Simulation summary

SmB3O6 [C2/c], at 600 K by r2SCAN meta-GGA => 3rd-order/2nd-order force ratio in percent for thermal displacements with classical statistics 18, percentage share of four-phonon interactions in the scattering of heat-conducting phonons 19, tunnelling contribution as a percentage of thermal conductivity 24
huntite-type NdGa3B4O12, temperature: 600 K by r2SCAN meta-GGA => 3rd-order/2nd-order force ratio in percent for thermal displacements with classical statistics 18, percentage share of four-phonon interactions in the scattering of heat-conducting phonons 26, tunnelling contribution as a percentage of thermal conductivity 30
TaFeO4 [Pbcn] by r²SCAN+U => mean phonon frequency ⟨ω⟩ for Fe atoms 232 1/cm, mean phonon frequency ⟨ω⟩ for Ta atoms 177 1/cm, mean phonon frequency ⟨ω⟩ for O atoms 455 1/cm
AlAgSiO4 [I-4] by r2SCAN meta-GGA => 1D u_rms(Ag) at 0 K 0.048 Å, 1D u_rms(Al) at 0 K 0.045 Å, 1D u_rms(Si) at 0 K 0.043 Å, 1D u_rms(O) at 0 K 0.059 Å
CrLiSi2O6 [C2/c] by r²SCAN+U => heat of formation -2.85 eV per atom
In2Se2S [C2/m] by r²SCAN + spin-orbit coupling => intrinsic conductivity per unit relaxation time (σ/τ) along the best-conducting principal axis at T = 900 K 0.00072 ×10¹⁸ per Ω m s, relaxation-time-normalized conductivity at 900 K (undoped, second-highest principal value) 0.00049 ×10¹⁸ per Ω m s, smallest eigenvalue of the σ/τ tensor at zero doping and 900 K 0.00037 ×10¹⁸ per Ω m s
LiNa2K3TeO6 [Cc], electron transport by r²SCAN + spin-orbit coupling => absolute Seebeck coefficient S(T = 300 K) at doping level N = 1e+18 cm⁻³ -395 uV/K, absolute Seebeck coefficient S(T = 300 K) at doping level N = 1e+19 cm⁻³ -205 uV/K, absolute Seebeck coefficient S(T = 300 K) at doping level N = 1e+20 cm⁻³ -65 uV/K
CrInMnS4 [Imma] by r2SCAN meta-GGA => largest phonon frequency in the Brillouin zone 374 1/cm, frequency of the highest longitudinal optical (LO) mode at the Γ point 374 1/cm, average phonon frequency 218 1/cm, Debye temperature ΘD based on the mean phonon frequency ⟨ω⟩ 418 K, maximum phonon gap width Δω_max 0 1/cm, zero-point vibrational energy 40.5 meV per atom
In2ZnTe2S2 [P1] by r²SCAN and r²SCAN+rVV10 (remark: signs depend on the cell's orientation) => electronic contribution to the Pockels coefficient r63 -3.87 pm/V, electronic contribution to the Pockels coefficient r52 -3.79 pm/V, electronic contribution to the Pockels coefficient r41 -3.50 pm/V, electronic contribution to the Pockels coefficient r43 1.04 pm/V, electronic contribution to the Pockels coefficient r32 1.03 pm/V, electronic contribution to the Pockels coefficient r33 0.93 pm/V
MgSrSi2 [Pnma] by r2SCAN meta-GGA (remark: without LO-TO splitting) => top zone-centre optical mode 434 1/cm
Sn2Ba [P-3m1] by r²SCAN + spin-orbit coupling (remark: The undoped crystal's own electrons and holes change the coefficient by 10 μV/K or more up to 10¹⁹ per cm³ at 300 K, up to 10²⁰ at 600 K and up to 10²⁰ at 900 K, and the second set's often at heavier doping and lower temperature too. Those values, of which some even have their sign reversed, hang on the overlap, and on giving electrons and holes the same relaxation time. r2SCAN can close a real gap. HSE06 gives these bands no gap) => undoped Seebeck coefficient at room temperature 60 uV/K, undoped Seebeck coefficient at 600 K 18 uV/K, undoped Seebeck coefficient at 900 K -10 uV/K
CoBaOS [Cmcm] by r2SCAN meta-GGA (remark: without LO-TO splitting) => top zone-centre optical mode 619 1/cm
Al3MnMg2S8 [R-3m] by r2SCAN meta-GGA => Mg c-axis RMS displacement at 298 K 0.098 Å, rms displacement of Mg perpendicular to c at 298 K 0.096 Å, Mn c-axis RMS displacement at 298 K 0.087 Å, rms displacement of Mn perpendicular to c at 298 K 0.092 Å, Al c-axis RMS displacement at 298 K 0.099 Å, rms displacement of Al perpendicular to c at 298 K 0.094 Å
Ho5S7 [C2/m] by r2SCAN meta-GGA => ħΩ_p 2.2 eV, root-mean-square Fermi velocity 0.62 ×10⁶ m/s, density of states at the Fermi level for both spins 0.11 per eV per atom, λep 0.26, transport electron-phonon coupling constant 0.32, energy below which phonons contribute 50% of the transport coupling constant λtr 14 meV
orthorhombic RbClO4 by r2SCAN meta-GGA => clamped-ion dielectric permittivity ε(∞) 2.17, lattice contribution to the permittivity ε_latt 3.24, refractive index (RI) 1.47, birefringence 0.004, sub-gap reflectivity R 0.037, electronic polarisability 6.71 Å³ per formula unit [measured: refractive index = 1.4701 (at 589 nm)]
Cd2Si2AsP3 [C2], p-type conduction by HSE06 + spin-orbit coupling => maximum PF/τ at room temperature 23 ×10¹⁰ W/(m K² s), maximum PF/τ at 600 K 51 ×10¹⁰ W/(m K² s), maximum PF/τ at 900 K 67 ×10¹⁰ W/(m K² s)
FeSe2 [Pa-3], electrons by r²SCAN + spin-orbit coupling (remark: The undoped crystal's own electrons and holes change the coefficient by 10 μV/K or more up to 10¹⁹ per cm³ at 600 K and up to 10¹⁹ at 900 K, and the second set's often at heavier doping and lower temperature too. Those values hang on the gap, and on giving electrons and holes the same relaxation time. r2SCAN usually makes a gap too narrow. HSE06 gives these bands a gap of 1.55 eV) => absolute Seebeck coefficient S(T = 600 K) at doping level N = 1e+18 cm⁻³ -297 uV/K, absolute Seebeck coefficient S(T = 600 K) at doping level N = 1e+19 cm⁻³ -242 uV/K, absolute Seebeck coefficient S(T = 600 K) at doping level N = 1e+20 cm⁻³ -98 uV/K
Gd3NbO7 [C2221] by DFT (PBEsol) (remark: signs depend on the cell's orientation) => piezoelectric polarisation per unit strain, e14 -0.15 C/m2, piezoelectric polarisation per unit strain, e25 0.07 C/m2, piezoelectric polarisation per unit strain, e36 -0.57 C/m2
SnGeTe3 [P-31m], temperature: 600 K by r²SCAN+rVV10 (remark: metallic, and in good metals electrons carry most of the heat; the lattice part leaves out scattering by electrons, so may be too high) => lattice thermal conductivity 0.93 W/m·K, isotopically pure lattice thermal conductivity 0.94 W/m·K, lattice thermal conductivity at a grain size of 100 nm 0.79 W/m·K, lattice thermal diffusivity 0.72 mm²/s, ρc_v 1.29 MJ/(m³ K), heat-capacity-weighted relative anharmonic linewidth (% of phonon frequency) 4.7
Ba2MnV2O8(OH) [P21/m], at 300 K by r²SCAN+U => phonon frequency below which 50% of the heat is carried for a grain size of 100 nm 58 1/cm, phonon frequency below which 90% of the heat is carried for a grain size of 100 nm 354 1/cm
M-TaYO4 [C2/c] by r2SCAN meta-GGA => mean linear thermal expansivity at 1000 K 9.5 10⁻⁶/K
ZnCaGe [P-6m2] by r2SCAN meta-GGA => superconducting gap Δ 0.15 meV, relative variation of the superconducting energy gap Δ 31 %, London penetration length 110 nm, coherence length in the superconducting state 340 nm, electronic specific heat coefficient γ including electron-phonon enhancement 3.4 mJ/(K² mol of formula units), density of states at the Fermi level for both spins 0.32 per eV per atom
CoCu2O3 [Pmmn] by r²SCAN+U => largest phonon frequency in the Brillouin zone 589 1/cm, frequency of the highest longitudinal optical (LO) mode at the Γ point 589 1/cm, average phonon frequency 306 1/cm, Debye temperature ΘD based on the mean phonon frequency ⟨ω⟩ 586 K, maximum phonon gap width Δω_max 0 1/cm, zero-point vibrational energy 56.8 meV per atom
GeAs2O7 [P-1], electron transport by r²SCAN + spin-orbit coupling => absolute Seebeck coefficient S(T = 600 K) at doping level N = 1e+18 cm⁻³ -481 uV/K, absolute Seebeck coefficient S(T = 600 K) at doping level N = 1e+19 cm⁻³ -286 uV/K, absolute Seebeck coefficient S(T = 600 K) at doping level N = 1e+20 cm⁻³ -115 uV/K
Ba2InGaSe5 [Cmc21] by r²SCAN+rVV10 => phonon free energy at 50 K 21 meV per atom, phonon free energy at 100 K 15 meV per atom, phonon free energy at 200 K -12 meV per atom, phonon free energy at 298 K -50 meV per atom, phonon free energy at 600 K -211 meV per atom, phonon free energy at 1000 K -485 meV per atom
MgHg4S5 [I-4m2] by r²SCAN+rVV10 and r²SCAN => maximum TSM electromechanical coupling k² 11.2 %, maximum effective transverse piezoelectric coefficient e31,f 0.77 C/m2, maximum thin-film energy harvesting figure of merit 3.8 GPa
Y3NS3 [Pnma], temperature: 300 K by r2SCAN meta-GGA => 3rd-order/2nd-order force ratio in percent for thermal displacements with classical statistics 16, percentage share of four-phonon interactions in the scattering of heat-conducting phonons 6, tunnelling contribution as a percentage of thermal conductivity 7
SnCuGd3S7 [P63], temperature: 600 K by r2SCAN meta-GGA => lattice thermal conductivity 0.67 W/m·K, isotopically pure lattice thermal conductivity 0.68 W/m·K, lattice thermal conductivity at a grain size of 100 nm 0.60 W/m·K, lattice thermal diffusivity 0.36 mm²/s, ρc_v 1.86 MJ/(m³ K), heat-capacity-weighted relative anharmonic linewidth (% of phonon frequency) 4.9
NaLa2C3O9F [P-6m2] by r2SCAN meta-GGA (remark: signs depend on the cell's orientation) => ionic Pockels tensor component r22^ion -2.32 pm/V
beta-LaB5O9 by r2SCAN meta-GGA => rms displacement u_rms of O along [100] at T = 298 K 0.083 Å, rms vibrational amplitude of O in the b direction at 298 K 0.084 Å, O c-axis RMS displacement at 298 K 0.082 Å
Ru3Nb2Si2 [R3m] by HSE06 + spin-orbit coupling => intrinsic carrier concentration at 600 K 1.2e+17 cm⁻³, intrinsic carrier concentration at 900 K 2.2e+18 cm⁻³
CuSbAs2 [I-42d], electrons by HSE06 + spin-orbit coupling => absolute Seebeck coefficient S(T = 600 K) at doping level N = 1e+18 cm⁻³ -15 uV/K, absolute Seebeck coefficient S(T = 600 K) at doping level N = 1e+19 cm⁻³ -41 uV/K, absolute Seebeck coefficient S(T = 600 K) at doping level N = 1e+20 cm⁻³ -138 uV/K, absolute Seebeck coefficient S(T = 600 K) at doping level N = 1e+21 cm⁻³ -71 uV/K